Computed values

## breaking of the Ge-O bond in a cluster model of GeO₂, Ge(OH)F₂-OGe(OH)₃, by HF with H₃O⁺ participation in the aqueous phase, with 3 extra water molecules treated explicitly, 1 mol L⁻¹ preassembled etchant, via an associative pathway
ωB97M-V/SMD//B3LYP-D4 results
remark: this method missed its lab check
Gibbs energy of activation at 25 °C taken as the largest increase from the reactants or any preceding minimum on or off the reaction path: 42.6 kJ mol⁻¹
base-10 logarithm of the per-bond Eyring rate in s⁻¹ at 25 °C and a pre-associated etchant concentration of 1 mol L⁻¹: 5.3

## Si–O bond cleavage by HF in the low-k organosilicate cluster model Si(CH₃)(OH)₂-OSi(OH)₃ in aqueous solution, 1 M etchant, 3 more waters treated explicitly, associative channel, distinct from the lowest-lying path found
ωB97M-V/C-PCM//B3LYP-D4 results
remark: this method missed its lab check
maximum Gibbs energy rise from the reactants or any minimum to a later transition state at 25 °C: 83.8 kJ mol⁻¹

## aqueous cleavage of the Si-O bond of Si(SiH3)3-OH (a cluster model of silicon) by HF2⁻, 3 additional explicit water molecules, 1 M etchant, direct pathway without an adduct, not the lowest path found
LC-ωPBE-D3(BJ)/SMD//B3LYP-D4 results
remark: this method missed its lab check
maximum Gibbs energy rise from the reactants or any minimum to a later transition state at 25 °C: 58.4 kJ mol⁻¹

## oxidation of the Si–Ge linkage in the SiGe model compound SiH(GeH₃)₂–GeH₃ with AcOOH in H2O, with 3 extra explicit solvent waters and 1 molar etchant, an alternative (concerted oxidation) to the lowest-lying pathway found
ωB97M-V/SMD//B3LYP-D4 results
remark: this method missed its lab check; ωB97M-V's barriers for Ge and SiGe are far above those from measured etch rates
maximum Gibbs energy rise from the reactants or any minimum to a later transition state at 25 °C: 123.8 kJ mol⁻¹